Calculated properties

When Al4Bi2GaInSb4 in #8 is calculated with PET-OMAD-S (machine-learned potential), the bulk modulus B is 45 GPa.
We ran DFT (PBEsol) on Hg5MgS6 in #21 and found that its bulk modulus B is 59 GPa.
When In2PdRh in #225 is calculated with DFT (PBEsol), the bulk modulus B is 156 GPa.
We ran HSE12 on Au7Co in #225 (remark: not the ground state) and found that its bulk modulus B is 144 GPa.
When Bi3Ga4N in #221 is calculated with PET-OMat-S (machine-learned potential), the bulk modulus B is 48 GPa.
We ran Stillinger-Weber (force field) on Cd3Hg2Se6Zn in #156 and found that its bulk modulus B is 55 GPa.
When TaMo3Ir2Co2 in Fmm2 is calculated with PET-OMat-S (machine-learned potential), the bulk modulus B is 256 GPa.
When Al2TlZr in #123 is calculated with DFT-LDA, the bulk modulus B is 98 GPa.
When AsSb2Te in #12 is calculated with r2SCAN meta-GGA, the bulk modulus B is 62 GPa.
When Cu9GaSc2 in #123 (on the lattice of Sc2Co9Ga) is calculated with r2SCAN meta-GGA, the bulk modulus B is 180 GPa.
When Cr2NZn in #194 is calculated with optB88-vdW, the bulk modulus B is 172 GPa.
When Ag5Al4 in #139 is calculated with PET-MAD-S 1.6 (machine-learned potential), the bulk modulus B is 88 GPa.